{"formula": "Ac1 Ba2 Nb1 O6", "sg": "R3̄", "xc": "DFT-r2SCAN", "electron effective mass [m_0]": 0.95}
{"formula": "Cl4 I1 Li1", "sg": "P2₁/c", "xc": "DFT-HSE06", "calculated minimum direct band gap [eV]": 3.29, "calculated Eg (with SOC) [eV]": 3.14, "calculated SOC-corrected minimum direct gap [eV]": 3.27}
{"formula": "B6 Ni21 W2", "sg": "Fm3̄m", "xc": "DFT-r2SCAN", "electric field gradient Vzz at W [×10²¹ V/m²]": 0.00, "electric field gradient Vzz at B [×10²¹ V/m²]": 0.31, "B quadrupolar asymmetry parameter ηQ": 0.00, "absolute value of the nuclear quadrupole coupling constant of boron [MHz]": 0.302, "highest pure quadrupole resonance frequency of boron [MHz]": 0.151}
{"formula": "AcScGa2O6", "sg": "R-3", "xc": "DFT-r2SCAN", "absolute value of the nuclear quadrupole coupling constant of gallium [MHz]": 19.9, "highest pure quadrupole resonance frequency of gallium [MHz]": 9.95, "electric field gradient Vzz at Ac [×10²¹ V/m²]": -80.3, "Ac quadrupolar asymmetry parameter ηQ": 0.00, "electric field gradient Vzz at O [×10²¹ V/m²]": -3.92, "O quadrupolar asymmetry parameter ηQ": 0.95}
{"formula": "Rb2NaCu2Br6", "sg": "C2/m", "xc": "r2SCAN+rVV10", "shortest Cu–Br distance [Å]": 2.31, "shortest Na–Br distance [Å]": 2.89, "shortest Rb–Br distance [Å]": 3.43}
{"formula": "S4 Sc2 Y1", "sg": "Cmcm", "xc": "DFT-r2SCAN", "mean net atomic charge of Y from Bader analysis [e]": 2.00, "mean net atomic charge of Sc from Bader analysis [e]": 1.78, "mean net atomic charge of S from Bader analysis [e]": -1.39}
{"formula": "UO₂Br₂·3H₂O", "sg": "P2₁/c", "xc": "r2SCAN shifted to the HSE06 gap+SOC", "static index of refraction (electronic only)": 1.76, "optical permittivity ε_opt": 3.09, "real part of the complex refractive index at 589 nm": 1.82, "long-wavelength Δn": 0.024, "birefringence (λ = 589 nm)": 0.055, "Vd": 13}
{"formula": "Mn3(PO4)2", "sg": "P21/c", "xc": "r2SCAN+U", "conduction-band effective mass along b [m_0]": 0.53, "effective mass mn* for electrons 9° away from the c axis [m_0]": 0.54, "electron effective mass at 9° from the normal to the bc plane [m_0]": 0.55}